Calculated properties

compound, space group, system, functional, remark, result
In2GaS, Cmcm, "-3% biaxial strain in the (010) plane, other dimensions held", DFT-r2SCAN, doubtful, energy difference ΔE with respect to the unstrained lattice 16.02 meV atom⁻¹
LiYI4, C2/m, -, r²SCAN+D3(BJ), -, direction-averaged hole mass m_h (harmonic mean) 1.622 m0; ΔE relative to the P2/m configuration 40.65 meV atom⁻¹
La5As4P, I4/mmm, -, DFT-r2SCAN, -, ρ_calc 5.792 g/cc; average nearest-neighbor distance ⟨d_NN⟩ 3.067 Å; unit cell dimension a 4.365 Å; unit cell dimension c 30.85 Å; P-site bond length averaged over the 6 nearest neighbours 3.071 Å
Nb6Cr5Ni, Immm, -, SevenNet-0 (machine-learned potential), -, volume per atom 14.7 Å³/atom
Mg4RhPd2Ag, R-3m, +3% biaxial strain in the (0001) plane, vdW-DF3-opt1, -, calculated energy band gap 0.00 eV
cobalt diselenide (CoSe2), C2/m, -, PBEsol+DMFT, -, largest local d moment surviving at long times in the paramagnet 0.226 μB; largest equal-time local magnetic moment of any d shell 1.397 μB; quasiparticle mass enhancement 1.354
B5PAs3Sb, R3m, +0.5% biaxial strain parallel to (0001), TASK, -, direction-averaged hole mass m_h (harmonic mean) 0.240 m0
MgCd2Sn2Te5, R-3m, -, DFT-HSE06, -, density of states N(E) averaged over approximately E_F ± 0.2 eV 0.051 states/eV per atom